Simulation summary

formula	case	functional	remark	mean harmonic wavenumber weighted by IR intensity [cm-1]
amorphous SiO2 with 4.1 OH per nm²	band of the Si-O stretch of OH bonded to Si (mixed with the motion of the slab's own bonds; Si-O stretch of O bonded to Mo and Si; the lower in wavenumber of 2 such; 5 modes per cell) at the reacting site after the step O-H* + O-MoCl4* → (O)2MoCl3* + HCl (earlier: MoCl5 binds at O-H and loses Cl as HCl), 1.5 nm² cell	PBEsol	such values missed their lab check in r2SCAN+rVV10; one small patch, and a learned potential made the glass; another conformer than in r2SCAN+rVV10; the product may have lower forms	960